First-principles data

crystal; symmetry; system; theory; CQ(⁶⁹Ga) [MHz]; atomic spin population (Voronoi partitioning) [electrons]
wurtzite GaN; P63mc; Ca on Ga's site next to interstitial Li, charge +1, spin 1/2, about Cs symmetry, nucleus: Ga with 4 N at 1.91 to 2.00 Å, 2.0 Å from the atom with the most spin; r2SCAN on HSE06 geometries; 26.7; -0.006
β-Ga2O3; C2/m; Al on Ga's site next to Ca on Ga's site, charge 0, spin 1/2, on the Ga site with 6 O at a mean 2.00 Å and the Ga site with 6 O at a mean 2.00 Å, about C1 symmetry, nucleus: Ga with 4 O at 1.79 to 1.88 Å, 3.37 Å from the atom with the most spin; r2SCAN on HSE06 geometries; 23.0; -0.002